Computed values

alpha-silicon nitride (P31c), boron incorporated on the nitrogen sublattice (BN), 2a position with (x, y, z) = (0, 0, 0.29) by DD-RSH-CAM => emission width at 300 K (hole capture at charge -1) 0.76 eV
CaO₆Y₂Zr (R3), calcium vacancy (VCa), in the growth limit that most favours this defect by r2SCAN with HSE06 band edges (remark: further charges may be stable) => formation energy with Fermi level in mid gap 0.72 eV
(101̄0)-oriented AlBeLa₃S₇ surface (P6₃), a half-occupied layer of Al termination above S by r²SCAN => surface energy 0.7 J/m²
ordered Hf₀.₅Zr₀.₅O₂ (Pc), defect pair of yttrium incorporated on the hafnium sublattice and interstitial hydrogen (Y_{Hf}–Hᵢ), ordered alloy by HSE (remark: shallow levels aren't counted) => highest stable charge 1 e, lowest stable charge -2 e
(211)-oriented filled skutterudite CeP₁₂Ru₄ surface, P termination above CeRu₂, from the bulk band edges by r²SCAN => electron affinity 3.9 eV
bismuth tungstate (Bi₂WO₆) (Pca2₁), chlorine incorporated on the oxygen sublattice (ClO), 4a position (0.07, 0.14, 0.61), optimal growth conditions for forming this defect by r2SCAN with HSE06 band edges => formation energy with Fermi level at valence band top (charge +1) -1.06 eV
(100)-oriented FeB-type CuEu surface, Eu termination above Cu by r²SCAN => surface energy 0.8 J/m²
ErKO₂ (R3̄m), oxygen vacancy (VO) by r2SCAN with HSE06 band edges (remark: further charges may be stable) => unpaired electrons (charge +2) 0.00, unpaired electrons (charge +1) 1, unpaired electrons (charge 0) 0.00
InVO4 (Cmcm), Si on V's site by r2SCAN with HSE06 band edges (remark: further charges may be stable) => transition level above valence band (0/-1) 1.86 eV, transition level below conduction band (0/-1) 2.84 eV
3R-silver indium oxide, native oxygen interstitial (Oᵢ) by r2SCAN with HSE06 band edges (remark: further charges may be stable) => unpaired electrons (charge +1) 1, unpaired electrons (charge 0) 2
Gd5Fe2B6 (R-3m), (01-12) surface, ending in Gd over GdB2 by r²SCAN => work function 2.5 eV
baddeleyite (zirconia), defect pair of yttrium incorporated on the zirconium sublattice and interstitial fluorine (Y_{Zr}–Fᵢ) by HSE (remark: Y_Zr–F_i(0) can rearrange into a lower defect; the host may rearrange around Y_Zr–F_i(0); Y_Zr–F_i can rearrange into a lower defect; the host may rearrange around F_i(0); F_i can rearrange into a lower defect) => binding energy (positive if they attract) (between neutral defects) 2.11 eV
orthorhombic silicon disulfide (Ibam), chlorine incorporated on the sulfur sublattice (ClS) by HSE => transition level above valence band (+1/0) 2.08 eV, transition level below conduction band (+1/0) 1.76 eV, transition level above valence band (0/-1) 2.85 eV, transition level below conduction band (0/-1) 0.99 eV
(001)-oriented BaS₄Y₂ surface (Pnma), S termination above BaS, from the bulk band edges by HSE => ionization potential 6.2 eV
(112)-oriented In₃Sr₅ surface (I4/mcm), a half-occupied layer of Sr termination above Sr by r²SCAN => tensile surface stress averaged over directions 0.4 N/m
arsenic pentoxide (As₂O₅) (P4₁2₁2), molybdenum incorporated on the arsenic sublattice (MoAs), 4a position with (x, y, z) = (0.1, 0.1, 0) by r2SCAN with HSE06 band edges => emission width at 300 K (hole capture at charge 0) 0.68 eV
Nb₀.₅Ti₁.₅GaC (P6₃/mmc), random solid solution by r²SCAN => energy of formation -0.8 eV per atom
(011)-oriented O₈P₂SrZr surface (P1̄), O termination above 2 O by r²SCAN => computed gap at face 3.96 eV
Ba₂LaO₆Ta (P2₁/c), zirconium incorporated on the lanthanum sublattice (ZrLa) by DD-RSH-CAM => transition level above valence band (+1/0) 5.90 eV, transition level below conduction band (+1/0) 0.41 eV
BaCu₂GeSe₄ (P3₁21), interstitial hydrogen (Hᵢ) by r2SCAN+rVV10 with HSE06 band edges (remark: further charges may be stable) => zero phonon line (electron capture at charge +1) 0.99 eV, relaxation energy (electron capture at charge +1) 0.92 eV
(100)-oriented CoO₅Sn₂ surface (Cmcm), a half-occupied layer of CoO5Sn2 termination above CoO5Sn2 by r2SCAN+U => surface energy 1.0 J/m²
(101)-oriented Cu₄In₂ScTi surface (P4/mmm), a half-occupied layer of In termination above Cu by r²SCAN => outer atoms move out from slab middle (In) -0.20 Å
Al₂₀PrV₂ (Fd3̄m), neutral vanadium vacancy (Vac_{V}), V-rich limit by r²SCAN => defect formation energy 2.0 eV
(130)-oriented AlGeY surface (Cmcm), Ge termination above Y by r²SCAN => work function 4.0 eV